According to DFT (PBEsol), Sc₆RuSe₂ (P6̄2m, hexagonal) has an average volume per atom of 19.4 Å3/atom.

Measurements on CaB2O4 (Pbcn) find a formation enthalpy of -2030.9 kJ/mol (single crystal, 298 K). At the vdW-DF-cx level, CaB₂O₄ (calcium metaborate) (Cccm, orthorhombic) (remark: doubtful: it includes the strain energy of another functional's geometry) shows a ΔHf of -2.85 eV atom⁻¹.

At the r²SCAN+D3(BJ) level, W₃NbS₂Se₄Te₂ (P3m1, trigonal) shows an average volume per atom of 21.3 Å3/atom.

According to DFT (PBEsol), CsScMnI6 (P312) (-3% biaxial strain in the (0001) plane) has an average volume per atom of 43.8 Å3/atom.